tetragonal BiCa2H in P4/nmm; r2SCAN shifted to the HSE06 gap + spin-orbit coupling; long-wavelength refractive index 3.04; ε_∞ 9.24; real refractive index (589 nm) 3.90; long-wavelength Δn 0.042; birefringence Δn at 589 nm 0.041; direct optical absorption onset E_onset at 1 μm⁻¹ 1.50 eV
tetragonal NaPuWO8S in I-4; r2SCAN shifted to the HSE06 gap; long-wavelength refractive index 1.83; ε_∞ 3.34; real refractive index (589 nm) 1.85; long-wavelength Δn 0.025; birefringence Δn at 589 nm 0.030; Abbe number 42
monoclinic PbLiFrO3 in P2_1/m; r2SCAN shifted to the HSE06 gap; long-wavelength refractive index 2.00; ε_∞ 3.99; real refractive index (589 nm) 2.09; long-wavelength Δn 0.124; birefringence Δn at 589 nm 0.126; direct optical absorption onset E_onset at 1 μm⁻¹ 2.80 eV
Li2EuHfF8 in I-4; r2SCAN shifted to the HSE06 gap; long-wavelength refractive index 1.53; ε_∞ 2.34; real refractive index (589 nm) 1.55; long-wavelength Δn 0.019; birefringence Δn at 589 nm 0.028; Abbe number 22